At the level of a mean-field microkinetic model on RPBE//rev-vdW-DF2 (worse than guessing on published processes), thermal ALD of MoSi2 on Mo/Si-terminated tetragonal MoSi2(110) from MoOCl4, then SiH2I2 (doses: 10 Pa for 2 s then 100 Pa for 10 s, with 5 s purges) (remark: this model missed its lab check; some by-products' volatility is assumed; no growth of MoSi2; that may be false, as this functional puts deposition too far uphill; the amount may depend on the film's assumed reach) shows a net per-cycle Mo growth at 200 °C of 0.00 atoms/nm² and a net per-cycle Si growth at 200 °C of 0.00 atoms/nm².
According to a mean-field microkinetic model on RPBE//rev-vdW-DF2 (worse than guessing on published processes), the thermal ALD cycle Mo(C₆H₆)₂ / purge / H₂ / purge for Mo on Mo(110) (doses: 10 Pa for 2 s then 100 Pa for 10 s, with 5 s purges) (remark: this model missed its lab check; the model has no sink for the precursor's carbon, so any that stays limits growth; unlimited, CVD-like growth from an endless supply of gas, with solid Mo2C favoured) has a net per-cycle Mo growth at 100 °C of 2.9 atoms/nm².
According to a mean-field microkinetic model on rev-vdW-DF2 (worse than guessing on published processes), the Mo((CH₃)₃CN)2(N(CH₃)₂)2-then-SiH₃CH₃ thermal ALD process for Mo₅Si₃ on Si-terminated Mo₅Si₃(110) (doses: 10 Pa for 2 s then 100 Pa for 10 s, with 5 s purges) (remark: this model missed its lab check; growth from the precursor alone may be false; the model has no sink for the precursor's carbon, so any that stays limits growth; no growth of Mo5Si3, with solid SiC favoured; that may be false, as this functional puts deposition too far uphill; not yet steady) has a net per-cycle Mo growth at 300 °C of 0.031 atoms/nm² and a net per-cycle Si growth at 300 °C of 0.063 atoms/nm².